Computed values

Crystal	Symmetry	System	Functional	Remark	Result
amorphous InGaZnO4 of low density (5.24 g/cm³)	-	In atom (bonded to 6 O; 3.36 Å from the defect) (the lower in coupling of 2 such) at an O vacancy holding two H (charge 0; as two H on metals; the missing O was bonded to 2 Ga and 1 Zn; nearest metals Ga at 1.9 Å, Zn at 2.1 Å, Ga at 2.2 Å, In at 3.4 Å and Ga at 3.7 Å)	r2SCAN meta-GGA	such values missed their lab check, which had only other elements; a learned potential made the glass	quadrupole coupling C_Q of ¹¹⁵In -276 MHz; field-gradient asymmetry η 0.70
tetragonal WSi2	I4/mmm, #139	interstitial Mo (Mo_i) diffusion	PBEsol on r2SCAN geometries	not checked against measurements	migration barrier (within the (001) plane) 1.32 eV; upper bound on the migration barrier (in all three dimensions) 2.34 eV
a single Al adatom on Cu(111)	-	-	r2SCAN+rVV10	this method missed its lab check on metal adatoms	adsorption energy from the free atom (negative if bound) -3.330 eV
clean Si(100)-p(2×2) with buckled dimers	-	Si atom (in H8NSi3; bonded to 3 H and N; Si-N 1.70 Å) of reacted trisilylamine (split into H8NSi3 (on Si) and H (on Si)), at a coverage of 0.85/nm²	HSE06 ΔSCF on r2SCAN+rVV10 geometries	not checked against measurements; other products may be lower	core-level Si 2p3/2 binding-energy shift (relative to Si bonded to 3 H and N in gaseous SiH3(NSi2H6)) -0.46 eV